Cd5SSe2Te2 [Imm2] was studied in PBEsol, where its energy relative to the composition-weighted average of Cd5S3Te2 and Cd5Se3Te2 in their Imm2 forms equals 1.674 meV per atom.